## TaN (space group P-6m2), cleavage through a sheet of C on N sites in the (10-10) plane, WC-type structure, 2.95 C per nm² or 1 per 4 primitive cells of the plane, neutral cell, cut between atomic planes 1.70 Å apart, with N outermost on one side and Ta on the other
r²SCAN results
remark: r2SCAN probably overstates the clean faces' magnetism; the guest affects this cut only indirectly
decohesion stress at 2.2 Å opening without atomic relaxation: 4.02 GPa

## Ir (space group #225), (111) cleavage through a layer of substitutional Be on Ir sites, 3.91 Be per nm² or 1 per 4 primitive cells of the plane, neutral cell, cut between atomic planes 2.22 Å apart
r²SCAN results
decohesion stress at 0.25 Å opening without atomic relaxation: 35.9 GPa
decohesion stress at 0.45 Å opening without atomic relaxation: 42.1 GPa
decohesion stress at 0.65 Å opening without atomic relaxation: 39.3 GPa
decohesion stress at 0.9 Å opening without atomic relaxation: 31.4 GPa
decohesion stress at 1.4 Å opening without atomic relaxation: 16.3 GPa
decohesion stress at 2.2 Å opening without atomic relaxation: 4.79 GPa

## MoSi2 (space group #139), (001) cleavage through a layer of substitutional Sn on Si sites, C11b structure, 2.44 Sn per nm² or 1 per 4 primitive cells of the plane, neutral cell, cut between atomic planes 1.33 Å apart, with Si outermost on both sides
r²SCAN results
decohesion stress at 2.2 Å opening without atomic relaxation: 4.70 GPa

## Mo (space group #229), (100) cleavage through a layer of substitutional Ru on Mo sites, 2.52 Ru per nm² or 1 per 4 primitive cells of the plane, neutral cell, cut between atomic planes 1.58 Å apart
r²SCAN results
remark: r2SCAN probably overstates the clean faces' magnetism
decohesion stress at 0.25 Å opening without atomic relaxation: 28.0 GPa
decohesion stress at 0.45 Å opening without atomic relaxation: 37.4 GPa
decohesion stress at 0.65 Å opening without atomic relaxation: 40.4 GPa
decohesion stress at 0.9 Å opening without atomic relaxation: 38.3 GPa
decohesion stress at 1.4 Å opening without atomic relaxation: 27.5 GPa
decohesion stress at 2.2 Å opening without atomic relaxation: 12.2 GPa

## GeTe (space group R3m), cleavage on the (0001) plane, polar rhombohedral structure, cut between atomic planes 2.24 Å apart, with Ge outermost on one side and Te on the other
r²SCAN results
decohesion stress at 0.15 Å opening without atomic relaxation: 1.27 GPa
decohesion stress at 0.3 Å opening without atomic relaxation: 1.95 GPa
decohesion stress at 0.45 Å opening without atomic relaxation: 2.38 GPa
decohesion stress at 0.6 Å opening without atomic relaxation: 2.63 GPa
decohesion stress at 0.66 Å opening without atomic relaxation: 2.57 GPa
decohesion stress at 0.8 Å opening without atomic relaxation: 2.59 GPa

## AlN (space group #186), (10-10) cleavage through a layer of substitutional Ge on Al sites, wurtzite structure, 1.62 Ge per nm² or 1 per 4 primitive cells of the plane, neutral cell, cut between atomic planes 1.79 Å apart, with Al and N outermost on both sides
r²SCAN results
decohesion stress at 0.25 Å opening without atomic relaxation: 33.4 GPa
decohesion stress at 0.45 Å opening without atomic relaxation: 39.0 GPa
decohesion stress at 0.65 Å opening without atomic relaxation: 37.2 GPa
decohesion stress at 0.9 Å opening without atomic relaxation: 31.0 GPa
decohesion stress at 1.4 Å opening without atomic relaxation: 17.3 GPa
decohesion stress at 2.2 Å opening without atomic relaxation: 5.42 GPa

## TiSi (space group #62), cleavage along the (011) plane, FeB-type structure, axes b < c < a, cut between atomic planes 0.62 Å apart, with Si outermost on both sides
r²SCAN results
remark: r2SCAN probably overstates the clean faces' magnetism
decohesion stress at 0.15 Å opening without atomic relaxation: 15.3 GPa
decohesion stress at 0.3 Å opening without atomic relaxation: 25.2 GPa
decohesion stress at 0.45 Å opening without atomic relaxation: 30.9 GPa
decohesion stress at 0.6 Å opening without atomic relaxation: 33.1 GPa
decohesion stress at 0.65 Å opening without atomic relaxation: 33.2 GPa
decohesion stress at 0.8 Å opening without atomic relaxation: 32.2 GPa

## Rh (space group #225), (111) cleavage through a layer of substitutional Te on Rh sites, 4.0 Te per nm² or 1 per 4 primitive cells of the plane, neutral cell, cut between atomic planes 2.19 Å apart
r²SCAN results
decohesion stress at 0.25 Å opening without atomic relaxation: 22.0 GPa
decohesion stress at 0.45 Å opening without atomic relaxation: 25.6 GPa
decohesion stress at 0.65 Å opening without atomic relaxation: 24.1 GPa
decohesion stress at 0.9 Å opening without atomic relaxation: 19.7 GPa
decohesion stress at 1.4 Å opening without atomic relaxation: 11.1 GPa
decohesion stress at 2.2 Å opening without atomic relaxation: 3.60 GPa